Nb2V3Mo6 (C2/m) was studied in r2SCAN meta-GGA, where its (ρλ)_max (worst transport axis) equals 12.2 ×10⁻¹⁶ Ω m².
Within r2SCAN meta-GGA, Ca1 Co2 Si3 (No. 63) is found to have an unsigned quadrupole coupling constant (QCC) of Co of 27.8 MHz and a frequency of the uppermost Co NQR line of 5.91 MHz.
Within r2SCAN meta-GGA, Al2 Cu2 Ir1 Pd1 Ti2 (No. 115) is found to have an average Bader volume per Ti atom of 9.5 Å^3, an average Bader volume per Ir atom of 26.4 Å^3, an average Bader volume per Pd atom of 22.8 Å^3, an average Bader volume per Cu atom of 14.8 Å^3 and an average Bader volume per Al atom of 7.3 Å^3.
Within r2SCAN meta-GGA, Ni2IrPd (Pmmm) is found to have a plasma energy ħω_p of 3.97 eV, a root mean square (RMS) electron velocity on the Fermi surface of 2.88 ×10⁵ m/s, a λ × ρ_0 of 9.98 ×10⁻¹⁶ Ω m², a smallest intraband plasma frequency of 2.96 eV, a maximum Drude plasma frequency of 4.71 eV and a figure of merit ρλ along the optimal transport axis of 7.71 ×10⁻¹⁶ Ω m².